Simulation summary

r²SCAN gives rhombohedral MnRu4 intermetallic (R-3m) a maximum on-site magnetic moment of 3.43 μ_B, a magnetization of 0.00 T, a magnitude of the spin polarization at the Fermi level of 0.00 % and an E(lowest non-FM order) − E(FM) of -231 meV per magnetic atom.
r2SCAN+U gives orthorhombic YNiO(BO3) (Pnma) (remark: the magnetic order is undecided) a maximum on-site magnetic moment of 1.69 μ_B, a magnetization of 0.00 T and an E(lowest non-FM order) − E(FM) of 0.0 meV per magnetic atom.
r²SCAN predicts that Ca2Cu5Co4AuGe4O24 (Fddd) has a maximum on-site magnetic moment of 0.58 μ_B, a magnetization of 0.06 T and an E(lowest non-FM order) − E(FM) of 42 meV per magnetic atom.
r²SCAN predicts that orthorhombic Ti2VCoZnSi (Pmmn) (remark: the magnetic order is undecided) has a maximum on-site magnetic moment of 1.63 μ_B, a magnetization of 0.00 T, a magnitude of the spin polarization at the Fermi level of 0.00 % and an E(lowest non-FM order) − E(FM) of -8 meV per magnetic atom.
r²SCAN gives hexagonal uranium osmium silicide (U2Os3Si) (P6_3/mmc) (remark: the magnetic order is undecided) a maximum on-site magnetic moment of 1.30 μ_B, a magnetization of 0.30 T, a magnitude of the spin polarization at the Fermi level of 32 % and an E(lowest non-FM order) − E(FM) of 4 meV per magnetic atom.
r²SCAN predicts that hexagonal scandium zirconium nitride (Sc3ZrN) (P6_3/mmc) (remark: the magnetic order is undecided) has a maximum on-site magnetic moment of 0.36 μ_B and an E(lowest non-FM order) − E(FM) of -3 meV per magnetic atom.
r2SCAN+rVV10 gives monoclinic yttrium bismuth cobalt selenide (YBiCo2Se5) (Pm) a maximum on-site magnetic moment of 2.27 μ_B, a magnetization of 0.00 T and an E(lowest non-FM order) − E(FM) of -172 meV per magnetic atom.
r²SCAN gives tetragonal TiCo5Bi intermetallic (P4/mmm) (remark: the magnetic order is undecided) a maximum on-site magnetic moment of 1.82 μ_B, a magnetization of 0.75 T and a magnitude of the spin polarization at the Fermi level of 69 %.
r2SCAN+rVV10 predicts that monoclinic gallium aluminum molybdenum telluride (GaAl2MoTe6) (C2/m) has a maximum on-site magnetic moment of 2.16 μ_B, a magnetization of 0.00 T and an E(lowest non-FM order) − E(FM) of -39 meV per magnetic atom.
r2SCAN+U predicts that monoclinic Li2Mg6FeGaO8(CO3)2 (Pc) has a maximum on-site magnetic moment of 3.80 μ_B, a magnetization of 0.00 T and an E(lowest non-FM order) − E(FM) of -201.1 meV per magnetic atom.
r²SCAN gives cubic Cr3Co2SiC (Fd-3m) (remark: the magnetic order is undecided) a maximum on-site magnetic moment of 1.18 μ_B, a magnetization of 0.94 T, a magnitude of the spin polarization at the Fermi level of 72 % and an E(lowest non-FM order) − E(FM) of 0.0 meV per magnetic atom.
r2SCAN+rVV10 predicts that hexagonal magnesium manganese telluride (MgMn2Te3) (P6_3/mcm) has a maximum on-site magnetic moment of 4.40 μ_B, a magnetization of 0.00 T and an E(lowest non-FM order) − E(FM) of -115 meV per magnetic atom.